{"compound": "aqueous cleavage of the Si-P bond of SiH2(OH)-PH2 (a cluster model of phosphorus-doped silicon) by HF", "system": "explicit solvation by 3 further H2O, 1 mol dm⁻³ etchant, by an associative mechanism", "method": "B3LYP-D4/C-PCM", "remark": "this method missed its lab check", "free energy rise between the two structures that determine the ωB97M-V barrier (25 °C) [kJ/mol]": 62.5}
{"compound": "diamond cubic Si", "space_group": "Fd-3m", "system": "Sb on Si's site next to interstitial N, net spin 0 μB at charge +2 and 1 μB at charge +1", "method": "r2SCAN", "remark": "one charge would lose its carrier to a band; this method missed its lab check", "(2+/+) defect level above the top of the valence band [eV]": -0.08, "(2+/+) defect level below the bottom of the conduction band [eV]": 0.86}
{"compound": "ZnInGaO4", "space_group": "R3m, rhombohedral", "system": "substitutional zirconium on the indium site (ZrIn), ordered cell, defect charge +1", "method": "r2SCAN", "smallest eigenvalue of the on-site force-constant matrix of Zr [eV/Å²]": 11.2, "on-site force constant of Zr along the intermediate principal axis [eV/Å²]": 22.1, "Zr self-force constant along the stiffest principal axis [eV/Å²]": 22.1}
{"compound": "the gas-phase ligand exchange Ir(acac)(CO)2 + SiH2I2 → IrI(CO)2 + SiH2IOC(CH3)(CHC(CH3)(O))", "system": "acac: acetylacetonate", "method": "ωB97X-D3(BJ)", "TS entropy at 298 K and 1 bar relative to separated reactants (singlet pathway, step 1 of 2) [J/(mol K)]": -181.6, "zero-point energy contribution to the transition-state enthalpy relative to the separated reactants (singlet pathway, step 1 of 2) [kJ/mol]": 0.7}
{"compound": "wurtzite GaN", "system": "oxygen–fluorine complex (O_N–F_i), charge +1, spin 1/2, about C1 symmetry, nucleus: Ga with 4 N at 1.89 to 1.95 Å, 1.89 Å from the atom with the most spin", "method": "r²SCAN on HSE06 geometries", "remark": "this charge is never the stable one", "CQ(⁶⁹Ga) [MHz]": 16.7, "∫(ρ↑ − ρ↓) dV over the atom's Voronoi cell [electrons]": -0.005}
{"compound": "oxygen-deficient Mg-doped rutile TiO2 (1 Ti-site Mg and 1 O vacancy in 8 f.u.)", "system": "most stable configuration found, (110)-oriented film, +2% in-plane biaxial strain, P1 symmetry", "method": "r²SCAN+rVV10", "remark": "not checked against measurements; for one orientation of the dopants", "computed band-gap energy [eV]": 2.6}
{"compound": "C", "space_group": "Fd-3m", "system": "Cd on C's site, charge +1, 3 unpaired electrons, no free-carrier scattering", "method": "r²SCAN + T-matrix and Boltzmann transport", "remark": "this method missed its lab check on dopants that give free carriers; leaves out scattering by the defect's spin or reorientation", "defect density required to reduce the lattice thermal conductivity by 10% at room temperature [per cm³]": 1.5e+18, "defect density required to reduce the lattice thermal conductivity by 50% at room temperature [per cm³]": 2e+19}
{"compound": "gaseous ReMe3", "system": "name: trimethylrhenium", "method": "r²SCAN-D4//ωB97X-D3(BJ)", "vertical IP [eV]": 6.40}
{"compound": "the gas-phase reaction As(NMe2) → As + NMe2", "method": "PBE0-D3(BJ)", "remark": "a ground state's spin is unsure", "d_reactant(As-N), leaving ligand [Å]": 1.786, "sum of Wiberg-Mayer bond orders to the leaving ligand": 1.34, "relaxed force constant of the cleaved bond, before cleavage [N/m]": 413, "net Bader charge on the leaving group in the reactant [e]": -0.38, "non-ZPE-corrected dissociation energy to fragments in their unrelaxed geometries [kJ/mol]": 218}
{"compound": "α-quartz SiO2", "space_group": "P3_221, trigonal", "system": "gallium–nitrogen complex (GaSi–NO), charge +1, spin 1/2, about C1 symmetry, nucleus: O with 1 N at 1.33 Å and 1 Si at 1.73 Å, 1.33 Å from the atom with the most spin", "method": "HSE06", "integrated p spin density inside the atomic PAW sphere [electrons]": 0.218}
{"compound": "hydroxylated α-Al2O3(0001) (15.3 bridging OH/nm²)", "system": "ordered monolayer of the silanetriol C8H20O3Si (O-H* + R-Si(OH)3 → O-Si(OH)2R* + H2O, R = octyl)", "method": "optB88-vdW on rev-vdW-DF2 geometries", "remark": "this kind of calculation missed its lab check; the silanes aren't cross-linked", "preferred areal density based on per-molecule energy (3.41 versus 5.11) [molecules/nm²]": 3.41}
{"compound": "the gas-phase dissociation WCp2H → WCp2 + H", "method": "B2GP-PLYP-D3(BJ)//ωB97X-D3(BJ)", "remark": "not checked against measurements", "bond dissociation energy at 0 K [eV]": 3.05}